Computed values

Compound & Symmetry & Case & Theory & Remark & Result \\
\hline
Al7 As6 In1 P2 & Pm & neutral P self-interstitial, calculated in a cell of 32 atoms & HSE & - & calculated largest energy gap near the Fermi level 0.270 eV; calculated ε(lowest unoccupied) − ε(highest occupied) 0.000 eV \\
Ta4V2C3 (tantalum vanadium carbide) & P3m1 & neutral Ta self-interstitial, calculated in a cell of 36 atoms & mBEEF & - & DOS near EF (about ±0.4 eV) 0.451 states/eV per atom \\
intermetallic TiPd6Bi & P4/mmm & neutral Pd-site vacancy (next to 2 Bi, 8 Pd and 2 Ti), 32-atom cell, μi = μi(pure element) & rev-vdW-DF2 & doubtful: it includes the strain energy of another functional's geometry & defect formation energy 1.3 eV \\
(100) Ca1 Ge1 Pt2 Si1 surface & P4/nmm & 10.6 Å thick film & rev-vdW-DF2 & doubtful: it includes the strain energy of another functional's geometry & surface energy 1.0 J m⁻² \\
La2CoPtGe4 (lanthanum cobalt platinum germanide) & Amm2 & (010) surface, 10.7 Å thick film & HSE & doubtful: it includes the strain energy of another functional's geometry & surface energy 1.3 J m⁻² \\
NaBaNb2O6 (sodium barium niobium oxide) & P4/mmm & - & optB88-vdW & doubtful: it includes the strain energy of another functional's geometry & formation enthalpy -3.0 eV atom⁻¹ \\
(010) Ge1 Se2 Te3 Y6 surface & C2/m & 12.4 Å thick film & r2SCAN+SOC & doubtful: it includes the strain energy of another functional's geometry & surface energy 0.8 J m⁻² \\
(101) intermetallic Ta3W4 surface & I4/mmm & 9.5 Å thick film & r2SCAN+SOC & doubtful: it includes the strain energy of another functional's geometry & surface energy 3.8 J m⁻² \\
NbCuAl & I4mm & (110) surface, 8.1 Å film & r2SCAN+SOC & - & surface energy 2.0 J m⁻² \\
SnSe3 & P21/m & (010) surface, 8.2 Å film & GGA-PBEsol & - & average nearest-neighbor distance 2.465 Å; geometric slab thickness excluding atomic radii 6.196 Å; shortest interatomic distance 2.234 Å \\
AgCu8 & I4/mmm & In substituting for Ag, 1 in 5 & r2SCAN+SOC & doubtful: it includes the strain energy of another functional's geometry & substitution energy -0.2 eV \\
Ba3Se2Po & P-3m1 & (10-10) surface, 4.1 Å film & HSE & - & calculated bandgap energy 1.8 eV \\